Computed values

| compound | symmetry | system | theory | remark | result |
|---|---|---|---|---|---|
| Pca2_1 Hf0.5Zr0.5O2 (010) slab in vacuum (3 cation layers) | - | polar c axis, layer-by-layer Hf/Zr ordering, no adsorbates | HSE06 on r2SCAN+rVV10 geometries | not checked against measurements; it may have no barrier to the lower form; only metastable; the k-mesh can miss a band edge | χ (surface with lower E_vac) 2.89 eV |
| amorphous 4:2:3 indium-gallium-zinc oxide | - | Zn atom (bonded to 4 O; to 5 O without the defect; 1.92 Å from the defect) at an O vacancy (charge 0; the missing O was bonded to 1 In, 1 Ga and 1 Zn; nearest metals Ga at 1.7 Å, Zn at 1.9 Å, In at 2.4 Å, Zn at 3.0 Å and Zn at 3.5 Å) | HSE06 on r2SCAN geometries | such values missed their lab check; a learned potential made the glass | ⁶⁷Zn quadrupole coupling C_Q (eQV_zz/h) 14.1 MHz |
| Ruddlesden–Popper (RP) compound Ba4Hf3O10 | - | I4/mmm symmetry, relaxed to zero stress, a ≤ b along the ideal RP parent axes | DFT-PBEsol | the same calculation in r2SCAN+rVV10 missed its lab check; its symmetry isn't settled | fraction of the a-axis ionic permittivity due to the soft mode 0.44; fractional soft-mode contribution to ε_ion along b 0.44 |
| hydroxylated α-cristobalite SiO2(101) (single silanols, 4.9 OH/nm²) | - | reaction O-Al(iBu)2* + H2O → O-Al(iBu)(OH)* + isobutane (co-reactant's ligand exchange; following O-H* + Al(iBu)3 → O-Al(iBu)2* + isobutane; the grafted Al is bonded to one O and one OH of the surface), lateral cell size 1.63 nm² | RPBE//r2SCAN+rVV10 | not checked against measurements | net energy change from isolated reactants to isolated products -1.36 eV; energy of the separated products relative to the separated reactants for the best site identified -2.03 eV; ΔE_rxn from separated reactants to products still adsorbed on the surface -1.11 eV; desorption energy of the gas-phase product -0.25 eV |
| Cl_i in a-In-Ga-Zn-O (In:Ga:Zn = 3:2:1) | - | relative to ½Cl2 with E_F at the conduction band minimum, for a site whose q = -1 configuration is chloride, Cl bridging two In atoms at 2.60 and 2.69 Å | DD-PBE0 | a learned potential made the glass; not checked against measurements; one site in one model; includes a lasting rearrangement of the glass | defect formation energy, q = -1 -1.39 eV |
| 0.25 ML O(hcp)/Ru(0001)-(2×2) | - | C atom (bonded to 3 H and C; 2.9 Å above the adsorbate-free surface's top heavy atom; one of 2 alike) of intact adsorbed SiH2(NEt2)2, surface concentration Γ = 0.57 nm⁻² | PBEsol ΔSCF on r2SCAN+rVV10 geometries | not checked against measurements; partly dissociated, with a bond stretched by over 18%; at best metastable, as a reacted form is lower; a bond of the surface opens | core-level C 1s binding-energy shift (relative to C bonded to 3 H and C in gaseous SiH2(NEt2)2, after adding the adsorbate-free surface's work function) 0.08 eV |
| rutile GeO2 | P42/mnm | Cr on Ge's site, charge +1, spin 1/2, about D2h symmetry, nucleus: Ge with 6 O at 1.86 to 1.92 Å, 3.44 Å from the atom with the most spin, mean of 4 alike | PBEsol on HSE06 geometries | the isotropic part lacks core polarization | ⁷³Ge isotropic HF parameter a -1.02 MHz; anisotropic ⁷³Ge hyperfine coupling constant b (A∥ = a + 2b) -0.09 MHz |
| the gas-phase oxidative addition Cu(acac) + SiH2Cl2 → CuH(SiHCl2)(acac) | - | acac: acetylacetonate | PW6B95-D3(BJ)//ωB97X-D3(BJ) | the same calculation in ωB97M-V missed its lab check on activation energies; a lower saddle may exist | H(TS) − H(separated reactants) at 298 K on the triplet (S = 1) surface 200.3 kJ/mol |
| beta-Si3N4 | - | (Hf_{Si}–C_{Si}) defect complex, spin-polarized, total moment 1 μB at charge state +1 and 0 μB at charge state 0, not the lowest-energy structure but a metastable one at charge state +1 | DD-r2SCAN | such values missed their lab check | E_em^vert (e⁻ capture, initial q = +1) 5.16 eV; Franck-Condon photoionization energy for hole release from charge +1 1.79 eV |
| alpha-Al2O3 | R-3c | Ga on Al's site next to Mg on Al's site, charge 0, spin 1/2, about C1 symmetry, nucleus: Al with 6 O at 1.83 to 2.00 Å, 1.95 Å from the atom with the most spin | r2SCAN on HSE06 geometries | the isotropic part lacks core polarization | a_iso(²⁷Al) -12.3 MHz; ²⁷Al anisotropic hyperfine constant b (A∥ = a + 2b) 0.63 MHz |
| WS2 | - | S PKA, 2H phase, CN = 3 (W), 150-atom supercell, T = 0 K, r2SCAN+rVV10 lattice parameters, v₀ ∥ [-0.11 -0.89 1 -0.55], 104° from a bond axis, miss distance 1.1 Å to the S atom 4.7 Å ahead, single MD trajectory, 15.7 eV PKA | RPBE on r2SCAN geometries | not checked against measurements | highest potential energy of any trajectory frame, referenced to the ideal crystal 11.82 eV |
| interstitial H near the interface of SiO2 on Si(001) | - | 0.5 Å into the Si from interface 1, bonded to 2 Si at charge +1, bonded to 1 Si at charge -1 | DFT-HSE06 | one site in one model; its depth differs with its charge; this method missed its lab check | 0/-1 CTL referenced to the VBM of amorphous SiO2 4.44 eV; E_C − E_t (0/-1, a-SiO2) 3.03 eV |
| wurtzite AlN with Ca on 16.7% of the cation sites and Si on 16.7% of the cation sites | - | (0001) film at +1% biaxial strain, one quasi-random Al32Ca8Si8N48 cell, uniform polarization reversal through the layered hexagonal structure | r2SCAN+rVV10 | - | volume per cation at the transition state 20.59 Å³; c/a ratio at the transition state 1.434; calculated bandgap (at the transition state) 2.99 eV |
| monoclinic ZrO2 | #14 | vacancy on the O sublattice, orientation-averaged, tetracoordinated oxygen site, charge-neutral | r2SCAN + T-matrix and Boltzmann transport | this method missed its lab check; the host's anharmonic force constants fit less well than usual; a lower structure may have been missed; this charge state may not be the stable one | phononic thermal conductivity at 300 K with 1 × 10¹⁷ defects per cubic centimeter 10.8 W m-1 K-1; k_L (300 K, defect conc. 1e18 cm⁻³) 10.8 W m-1 K-1; phonon thermal conductivity at 300 K and a defect density of 1 × 10¹⁹ cm⁻³ 10.7 W m-1 K-1; lattice thermal conductivity κ_L (300 K, 1e20 defects/cm³) 10.3 W m-1 K-1; κ_lat(300 K) at a defect concentration of 1×10²¹ cm⁻³ 7.84 W m-1 K-1 |
| Ti substituting for Si at the coincidence interface of Si-terminated CoSi2(111) with N-terminated WC-type TaN(0001) | - | one solute atom per 0.86 nm², matched at 7:12 surface cells, rotated by 10.9°, TaN strained by -2.2% and -2.2% | RPBE | the same calculation in r2SCAN missed its lab check; an idealized interface, with no sites tried inside the TaN; a lower structure may exist; the clean interface may be only metastable; the conductor would break within itself first; the fracture surfaces are metastable | Rice-Wang change in work of separation per solute atom, solute on the CoSi2 fracture surface (negative if embrittling) 1.80 eV |
| SiO2 on fully strained Si0.75Ge0.25(110) (a_∥ = a_Si) | - | Si dangling bond (backed by three Si, a centre of the Pb family) near the interface, 0.7 Å into the Si0.75Ge0.25 from interface 2, total charge 0, reaction: Si-H + HF → Si-F + H2 | r2SCAN + harmonic transition-state theory | one path at one site in one model; an end point may not be fully relaxed; only H's modes are counted; no tunnelling; not checked against measurements | ratio of forward rate constants for H and D, k_f(H)/k_f(D), at 125 °C 3.0; ratio of forward rate constants for H and D, k_f(H)/k_f(D), at 400 °C 2.1 |